First-principles data

Ca2MgO3 [P-3m1], (10-11) surface, ending in half a plane of O over Ca, O and Mg, from the bulk band edges / r2SCAN / ionization potential 4.89 eV
(201)-oriented monoclinic Tl2CO3 surface [C2/m], top layer Tl, then O, from the bulk band edges / r2SCAN+rVV10 / ionization potential 5.59 eV